We ran RPBE on a dangling bond of Si3≡Si• type near the Si(001)/HfSiO$_{4}$ interface (0.6 Å into the Si from interface 1, the upper (001) face of Si against HfSiO4, total charge 0, reaction: Si-H + H2O → Si-OH + H2) (remark: one path at one site in one model; not checked against measurements) and found that its reactant-state energy measured from the neutral passivated site and a gas-phase H$_{2}$O molecule at infinite separation is -0.18 eV, its transition-state energy relative to the isolated neutral passivated site and gas-phase H$_{2}$O is 1.66 eV and its energy of the final state with respect to the neutral passivated site alone and a free H$_{2}$O molecule is 0.37 eV.
We ran r2SCAN with half a core hole on an O atom (neighbours Ga at 1.77 Å (which has 4 O), Ga at 1.79 Å (4 O); 2.46 Å from the defect) at an O vacancy (charge 0; the missing O was bonded to 1 In, 2 Ga and 1 Zn; nearest metals Ga at 1.6 Å, In at 2.1 Å, Ga at 2.2 Å, Zn at 2.5 Å and Ga at 2.9 Å) in a-InGaZnO$_{4}$ at a low density of 4.75 g/cm³ (remark: such values missed their lab check; a learned potential made the glass) and found that its O K-edge XANES onset shift (same atom, with defect minus without) is -1.20 eV and its O K-edge XANES centroid shift (same atom, with defect minus without) is -0.34 eV.
We ran HSE06 hybrid DFT on the Y$_{\mathrm{Hf}}$-Si$_{\mathrm{Hf}}$ complex in baddeleyite-type hafnium oxide (charge 0, spin 1/2, about C1 symmetry, nucleus: Hf with 7 O at 2.05 to 2.23 Å, 2.16 Å from the atom with the most spin) (remark: a lower, rearranged state exists) and found that its site spin magnetisation (Voronoi-cell integration) is -0.005 electrons and its d-orbital spin population in the atom's PAW sphere is -0.004 electrons.
We ran DFT (PBEsol) on an α-In$_{2}$Se$_{3}$-type monolayer of AlInS$_{2}$Se with S-Al-Se-In-S stacking from the bottom (the polar form is the one with its fourfold metal below, in the reversed form with its fourfold metal above, on the polar form's lattice) (remark: not checked against measurements) and found that its relative energy with respect to the polar structure is -27.20 meV per 5-atom cell and its vacuum-to-vacuum electrostatic potential step (top minus bottom) is 1.460 V.
When an O atom (bonded to 3 Ga; 3.63 Å from the defect) at interstitial H (charge -1; as a hydroxyl; nearest metals Zn at 2.4 Å, Ga at 2.4 Å, In at 2.7 Å, Zn at 2.8 Å and Zn at 2.8 Å) in a-InGaZnO (In:Ga:Zn = 1:3:2) is calculated with LAK on r2SCAN geometries (remark: such values missed their lab check; a learned potential made the glass; metals trap two of the electrons, and in HSE06 such forms are almost never as stable as charge +1), the ¹⁷O quadrupolar coupling constant C_Q is 4.54 MHz.
We ran G0W0@ωB97X-D3(BJ)//ωB97X-D3(BJ) on gaseous SiH2Et (name: ethyldihydridosilicon) (remark: not checked against measurements) and found that its binding energy of occupied level 1 counted down from the HOMO, degenerate levels counted once is 8.3 eV, its binding energy of occupied level 2 counted down from the HOMO, degenerate levels counted once is 11.2 eV, its binding energy of occupied level 3 counted down from the HOMO, degenerate levels counted once is 11.4 eV, its binding energy of occupied level 4 counted down from the HOMO, degenerate levels counted once is 12.3 eV, its binding energy of occupied level 5 counted down from the HOMO, degenerate levels counted once is 13.1 eV and its binding energy of occupied level 6 counted down from the HOMO, degenerate levels counted once is 13.1 eV.
When interstitial F at the Σ5 (310)[001] symmetric tilt grain boundary in rock-salt TiN (one solute atom per 0.57 nm²) is calculated with RPBE (remark: not checked against measurements), the Rice-Wang change in work of separation per solute atom, solute at its most stable site on either fracture surface (negative if embrittling) is -2.42 eV.
When a single W adatom on two layers of pseudomorphic Rh on Ru(0001) is calculated with transition-state theory on PBEsol (remark: not checked against measurements; the added element's arrangement is assumed), the site-to-site jump frequency per path along the easiest direction at 25 °C is 3500 s⁻¹, the site-to-site jump frequency per path along the easiest direction at 100 °C is 220000 s⁻¹, the site-to-site jump frequency per path along the easiest direction at 250 °C is 2.4e+07 s⁻¹ and the site-to-site jump frequency per path along the easiest direction at 400 °C is 3.3e+08 s⁻¹.